Calculations on Mg5HgIn3Al (space group R3m) with GGA-PBE yield a volume of 23 Å³/atom.
Calculations on Bi2AlReO8 (space group Pm) with r²SCAN yield a formation energy of -1.9 eV/atom.
Calculations on ZrTaC2 (space group R-3m) with r²SCAN yield a logarithmic mean energy of the phonons that couple in r2SCAN of 30.1 meV, a London penetration depth without defects in r2SCAN of 40 nm, a coherence length without defects in r2SCAN of 166 nm, a spread of the superconducting gap over the Fermi surface in r2SCAN of 30 % and a product of λ and the phonons' mean square energy in r2SCAN of 1238 meV².
With r²SCAN, we obtain for Ca3Cd2 (space group P4/mbm) a share of sunlight that a flat surface absorbs of 22 %, a plasmonic quality −ε1/ε2 at 633 nm of 2.16, a reflectance at 633 nm of 81 % and a transmittance of daylight through a film 10 nm thick of 54 %.
Calculations on PaNi4InH (space group F-43m) with r²SCAN yield a computed band gap of 0.0 eV.
Calculations on Na3Y2Co9O18 (space group C2/m) with r²SCAN yield a net magnetic moment of 0.0 μB/atom.
Calculations on Sr2Ca3Ge3 (space group I4cm) with r²SCAN yield a density of 3.60 g/cm³, an energy above competing phases of 30 meV/atom, a cohesive energy of 3.39 eV/atom and a states at Fermi level of 0.13 per eV per atom.
Calculations on cubic CdO2 with r²SCAN yield a density of 6.39 g/cm³, an energy above competing phases of 177 meV/atom and a cohesive energy of 2.92 eV/atom.
Calculations on LiNbPd6 (space group P4/mmm) with r²SCAN yield a net magnetic moment of 0.0 μB/atom.
With r²SCAN, we obtain for RbK3Nb3SbO12 (space group R3m) a density of 5.11 g/cm³, an energy above competing phases of 19 meV/atom and a cohesive energy of 5.46 eV/atom.
With GGA-PBEsol, we obtain for CuAu2 (space group I4/mmm) a resistivity at 300 K of a square wire 8 nm wide of 12.4 μΩ cm.
With r²SCAN, we obtain for BaBePb3 (space group Pm-3m) a width of the hyperbolic range of photon energy of 0.00 eV, a chroma C* of 5, a lightness L* of 89, a redness a* of 2, a yellowness b* of 4 and a least plasma energy over polarisations of 6.09 eV.
With GGA-PBEsol, we obtain for SrPd2In2 (space group I4/mmm) a net magnetic moment of 0.0 μB/atom.
With r2SCAN+rVV10, we obtain for LaSbSe (space group I4/mmm) a density of 6.73 g/cm³, an energy above competing phases of 20 meV/atom, a cohesive energy of 5.00 eV/atom and a states at Fermi level of 0.09 per eV per atom.
Calculations on Nb4TcSb (space group P3m1) with r2SCAN with the coupling to phonons yield a Sommerfeld coefficient γ in r2SCAN of 13.72 mJ/(mol K²).
With r²SCAN, we obtain for GeF2 (space group Pnma) a formation energy of -2.2 eV/atom. In experiments on GeF2 (P212121), the formation enthalpy is -157.35 kcal/mol (298 K).
Calculations on Cd6PtO8 (space group Fm-3m) with a calculation of effective masses (r2SCAN on HSE06's structure, without spin-orbit coupling) yield a hole mass in the lightest direction of 1.35 mₑ, a hole mass in the heaviest direction of 1.35 mₑ, a holes' distance to the next band at their edge of 0.00 eV, an electrons' least distance to the next band, among the states near their edge of 3.12 eV, a holes' least distance to the next band, among the states near their edge of 0.00 eV and a mean mass of the heavier carrier in r2SCAN of 1.35 mₑ.
With GGA-PBEsol, we obtain for Mg2NbRhH4 (space group P4/mmm) a formation energy of -0.3 eV/atom.
With r2SCAN+rVV10, we obtain for Ba2SbI (space group R-3m) a computed band gap of 1.2 eV.
Calculations on TlAgTe (space group Pnma) (gap: HSE06, wavelength: 589, thickness: 500) with r2SCAN+rVV10 with independent particles and HSE06's gap, at long wavelengths yield a long-wave refractive index by independent particles of 3.79 and a long-wave birefringence by independent particles of 0.270.
Calculations on LiSn (space group P2/m) with r²SCAN yield a net magnetic moment of 0.0 μB/atom.
With r2SCAN with independent particles and HSE06's gap, we obtain for SnWO4 (space group I41/a) an electronic permittivity by independent particles of 5.45, a Abbe number of 11.9, a spread of the onset of absorption between polarisations of 0.42 eV and an absorption coefficient at 589 nm of 0.00 per μm.
With GGA-PBEsol, we obtain for ReZn (space group P-6m2) a formation energy of 0.0 eV/atom.
With r2SCAN+rVV10, we obtain for BaHf2S4 (space group P2/m) a volume of 24 Å³/atom.